Calculated properties

At the r2SCAN on r2SCAN+rVV10 geometries level, a surface Si atom (bonded to 3 Si, and to C of the adsorbate; level with the adsorbate-free surface's top heavy atom) beside the adsorbed product of the step Si-H* + CoCp2 → Si-C5H5* + CoH(C5H5) on Si(100)-(2×1), with one H on each dimer atom (coverage 0.85 per nm²) (remark: the product may have lower forms) shows a ground-state QTAIM charge of Si of 0.69 e and a final-state Bader charge of Si, including the core-hole charge of -0.74 e.
According to r2SCAN on r2SCAN+rVV10 geometries, a surface Si atom (bonded to 2 Si and Ge, and to F of the adsorbate; 2.9 Å below the adsorbate-free surface's top heavy atom) beside reacted ClF3 (split into Cl (on Si) and 3 × F (on Si)) on Si0.5Ge0.5(100) with OH and H coadsorbed at the Si and Ge sites, respectively, of every dimer, on alternate sides of the row (coverage 0.82 per nm²) (remark: one random arrangement of the alloy; other products may be lower) has a ground-state QTAIM charge of Si of 0.91 e and a final-state Bader charge of Si, including the core-hole charge of -0.06 e.
At the r2SCAN on r2SCAN+rVV10 geometries level, a surface Si atom (bonded to 3 N, and to Cl of the adsorbate; 0.3 Å below the adsorbate-free surface's top heavy atom; Si-N 1.61 to 1.75 Å, Si-adsorbate Cl 2.24 Å; one of 2 alike) beside intact adsorbed TaCl5 on beta-Si3N4 (0001) (clean surface) (coverage 0.67 per nm²) (remark: the surface is metastable, as it has a lower form; partly dissociated, with a bond stretched by over 18%) shows a ground-state QTAIM charge of Si of 3.00 e, a final-state Bader charge of Si, including the core-hole charge of 2.81 e and a max–min spread in initial-state Si 2p3/2 chemical shifts among like atoms of 0.32 eV.
At the r2SCAN on r2SCAN+rVV10 geometries level, a Si atom (bonded to 4 O) of intact adsorbed Si(OMe)4 on Cu(111) (clean surface) (coverage 1.14 per nm²) (remark: the hole is probably overscreened in this small cell) shows a final-state Bader charge of Si, including the core-hole charge of 3.37 e and a change in adsorbate Bader electron population from the ground state to the core-hole state (overestimates electron transfer) of 0.37.
According to r²SCAN, Ga on Si's site next to interstitial O in 4H-SiC (space group P63mc) (4H polytype, charge +1, on the Si site with 4 C at 1.88 to 1.89 Å and the C site with 4 Si at 1.88 to 1.90 Å) has a QTAIM charge of a single Si atom 3.0 Å away from the defect centre of 2.79 e, an average Bader charge of 2 C atoms 3.3 Å from the defect center of -2.75 e, an average Bader charge of 2 Si atoms 3.6 Å from the defect center of 2.78 e, an average Bader charge of 2 C atoms 3.7 Å from the defect center of -2.78 e, a QTAIM charge of a single Si atom 3.9 Å away from the defect centre of 2.75 e and an average Bader charge of 2 C atoms 4.3 Å from the defect center of -2.71 e.
At the r²SCAN level, Si on W's site in amorphous W64B20N16 (mean over sites) (remark: a learned potential made the glass) shows a Si Bader charge of 0.42 e, a volume assigned to silicon by Bader partitioning of the charge density of 11.6 Å^3, a m_Si of 0 Bohr magnetons and a first-neighbour distance of the Si atom of 2.16 angstrom.
According to r2SCAN on r2SCAN+rVV10 geometries, a surface Si atom (bonded to 4 Ni and Si, and to N of the adsorbate; 0.2 Å above the adsorbate-free surface's top heavy atom; one of 2 alike) beside intact adsorbed Zr(NEtMe)4 on clean NiSi(010) slab (Miller indices referred to the Pnma cell with b shortest) (coverage 0.44 per nm²) (remark: the thin slab distorts; the surface is metastable, as it has a lower form; partly dissociated, with a bond stretched by over 18%) has a ground-state QTAIM charge of Si of 0.84 e and a final-state Bader charge of Si, including the core-hole charge of 0.12 e.
At the r2SCAN on r2SCAN+rVV10 geometries level, a Si atom (bonded to 3 Cl and Si) of intact adsorbed Si2Cl6 on clean m-ZrO2(-111) (coverage 0.75 per nm²) (remark: at best metastable, as a reacted form is lower) shows a ground-state QTAIM charge of Si of 1.86 e, a final-state Bader charge of Si, including the core-hole charge of 1.30 e and a change in adsorbate Bader electron population from the ground state to the core-hole state (overestimates electron transfer) of 0.18.
According to r2SCAN on r2SCAN+rVV10 geometries, a Si atom (bonded to 3 O and C) of intact adsorbed (3-aminopropyl)triethoxysilane on SiO2 (amorphous, dried, strained and exposed Si, free OH: 1.4/nm²) (coverage 0.69 per nm²) (remark: one small patch, and a learned potential made the glass; the surface is metastable, as it has a lower form) has a ground-state QTAIM charge of Si of 3.09 e, a final-state Bader charge of Si, including the core-hole charge of 2.94 e and a change in adsorbate Bader electron population from the ground state to the core-hole state (overestimates electron transfer) of 0.07.
At the r²SCAN level, the (Si_B–Vac_B) defect complex in h-boron nitride (at the measured lattice, charge -2, atom: Si with 4 N at 1.64 to 1.92 Å, part of the defect) shows a Si Bader charge q (ground state) of 3.04 e.
At the r2SCAN on r2SCAN+rVV10 geometries level, a Si atom (in H8NSi3; bonded to 2 H and N, and to O of the surface) of reacted trisilylamine (split into H8NSi3 (on Ga and O) and H (on Ga)) on beta-Ga2O3 (010) (clean surface) (coverage 0.73 per nm²) (remark: the surface is metastable, as it has a lower form; other products may be lower) shows a ground-state QTAIM charge of Si of 2.87 e, a final-state Bader charge of Si, including the core-hole charge of 2.43 e and a change in adsorbate Bader electron population from the ground state to the core-hole state (overestimates electron transfer) of 0.35.
At the r2SCAN on r2SCAN+rVV10 geometries level, a Si atom (bonded to 3 H and N, and to O of the surface; one of 2 alike) of intact adsorbed trisilylamine on hydroxyl-covered wurtzite-type ZnO(0001) bearing 5.6 bridge-bonded OH groups per square nanometer (coverage 0.92 per nm²) (remark: the slab has an unscreened polarization field; at best metastable, as a reacted form is lower; a bond of the surface opens) shows a ground-state QTAIM charge of Si of 2.85 e, a final-state Bader charge of Si, including the core-hole charge of 2.24 e, a change in adsorbate Bader electron population from the ground state to the core-hole state (overestimates electron transfer) of 0.37 and a max–min spread in initial-state Si 2p3/2 chemical shifts among like atoms of 0.23 eV.